| Crystal | Symmetry | Case | Theory | Remark | Result |
|---|---|---|---|---|---|
| cubic strontium fluorotitanate | Fm$\bar{3}$m | - | HISS | doubtful | reciprocal of the direction-averaged inverse hole effective mass 6.178 m_0 |
| tetragonal Ga$_{4}$Si$_{2}$SeS | I$\bar{4}$ | - | PBEsol | doubtful | reciprocal of the direction-averaged inverse hole effective mass 0.191 m_0 |
| AlGaSSe2 | Cc | - | PBEsol | doubtful: it relaxed to a cell whose proportions differ from the given one's by over 8% | reciprocal of the direction-averaged inverse hole effective mass 1.087 m_0; G$_{H}$ 20.64 GPa; isotropic Young's modulus in the Voigt–Reuss–Hill (VRH) scheme 50.94 GPa; highest Gamma-point phonon wavenumber of the calculated cell 471.5 1/cm; energy of mixing ΔE$_{mix}$ (reference states: Ga$_{2}$SSe$_{2}$ and Al$_{2}$SSe$_{2}$, both in space group Imm2) 2.556 meV atom⁻¹; ν$_{H}$ 0.234 |
| Zr3S2Se4 | C2/m | sheet, 1 layer | vdW-DF | - | reciprocal of the direction-averaged inverse hole effective mass 0.196 m_0 |
| SrGaNbO5 | C2/c | - | r2SCAN | - | reciprocal of the direction-averaged inverse hole effective mass 2.656 m_0; median optical excitation energy 8.042 eV |
| Ba2MgF6 | P-3m1 | - | PBEsol | - | reciprocal of the direction-averaged inverse hole effective mass 1.589 m_0; G$_{H}$ 36.98 GPa; isotropic Young's modulus in the Voigt–Reuss–Hill (VRH) scheme 95.75 GPa; C$_{11}$ 126.6 GPa; C$_{12}$ 45.62 GPa |
| BaYAgSSe2 | Cmcm | - | r2SCAN | - | reciprocal of the direction-averaged inverse hole effective mass 0.477 m_0 |
| monoclinic H$_{2}$MgHgO$_{2}$F$_{2}$ | Pm | - | LDA | - | reciprocal of the direction-averaged inverse hole effective mass 2.093 m_0; G$_{H}$ 24.40 GPa; isotropic Young's modulus in the Voigt–Reuss–Hill (VRH) scheme 67.70 GPa; highest Gamma-point phonon wavenumber of the calculated cell 3183 1/cm; ν$_{H}$ 0.387; speed of sound (longitudinal, polycrystalline) 4.630 km s⁻¹ |
| monoclinic hafnium(IV) sulfide | C2/m | - | rVV10 | - | reciprocal of the direction-averaged inverse hole effective mass 0.773 m_0; G$_{H}$ 21.09 GPa; isotropic Young's modulus in the Voigt–Reuss–Hill (VRH) scheme 53.64 GPa; ν$_{H}$ 0.272 |
| orthorhombic K$_{2}$NaLiAg$_{4}$I$_{8}$ | P222 | - | r2SCAN+rVV10 | - | reciprocal of the direction-averaged inverse hole effective mass 0.529 m_0 |
| monoclinic Cu$_{2}$HfSe$_{3}$ | P2$_{1}$/m | - | mBEEF | doubtful | reciprocal of the direction-averaged inverse hole effective mass 0.790 m_0 |
| trigonal CsGeSbBr$_{6}$ | P312 | - | PBEsol | doubtful | reciprocal of the direction-averaged inverse hole effective mass 4.954 m_0 |
| monoclinic MgHgO$_{2}$ | C2/c | - | r2SCAN-L | - | reciprocal of the direction-averaged inverse hole effective mass 1.194 m_0 |
| monoclinic Cu$_{4}$AlGa$_{3}$O$_{8}$ | C2/m | - | r2SCAN | doubtful | reciprocal of the direction-averaged inverse hole effective mass 3.853 m_0 |
| orthorhombic Ba$_{3}$SiS$_{3}$O$_{2}$ | Cmm2 | - | r2SCAN+D3(BJ) | doubtful | reciprocal of the direction-averaged inverse hole effective mass 0.675 m_0 |
| Al5P2As2Sb | Cm | - | r2SCAN | - | reciprocal of the direction-averaged inverse hole effective mass 0.362 m_0 |
| Nb2W2O11 | R-3m | - | EV93 | - | reciprocal of the direction-averaged inverse hole effective mass 2.535 m_0 |
| monoclinic Hf$_{2}$Zr$_{2}$SnS$_{10}$ | C2/m | ultrathin sheet, 2-layer slab | r2SCAN | - | reciprocal of the direction-averaged inverse hole effective mass 0.433 m_0 |
| monoclinic SnSSe | C2/c | ultrathin sheet, 1L | r2SCAN+rVV10 | - | reciprocal of the direction-averaged inverse hole effective mass 0.627 m_0 |
| orthorhombic HgZnCd$_{2}$S$_{4}$ | Amm2 | - | PBEsol | - | reciprocal of the direction-averaged inverse hole effective mass 0.231 m_0; G$_{H}$ 19.61 GPa; isotropic Young's modulus in the Voigt–Reuss–Hill (VRH) scheme 53.38 GPa; highest Gamma-point phonon wavenumber of the calculated cell 307.8 1/cm; energy of mixing ΔE$_{mix}$ (reference states: HgZn$_{3}$S$_{4}$ and HgCd$_{3}$S$_{4}$, both in space group Amm2) 12.58 meV atom⁻¹; ν$_{H}$ 0.361 |
| monoclinic CaMg$_{3}$Ti$_{4}$O$_{12}$ | Pm | - | PBEsol | - | reciprocal of the direction-averaged inverse hole effective mass 0.906 m_0 |
| tetragonal Na$_{2}$LiPSe$_{4}$ | I$\bar{4}$ | - | AM05 | - | reciprocal of the direction-averaged inverse hole effective mass 0.961 m_0 |
| orthorhombic Ba$_{3}$SrSe$_{3}$Te | Pmmm | - | r2SCAN | - | reciprocal of the direction-averaged inverse hole effective mass 0.501 m_0; G$_{H}$ 22.51 GPa; isotropic Young's modulus in the Voigt–Reuss–Hill (VRH) scheme 56.25 GPa; energy of mixing ΔE$_{mix}$ (reference states: Ba$_{4}$Se$_{3}$Te and Sr$_{4}$Se$_{3}$Te, both in space group Pmmm) 13.42 meV atom⁻¹; ν$_{H}$ 0.250; speed of sound (longitudinal, polycrystalline) 3.735 km s⁻¹ |
| triclinic ScSeS | P$\bar{1}$ | - | r2SCAN+SOC | doubtful | reciprocal of the direction-averaged inverse hole effective mass 0.395 m_0 |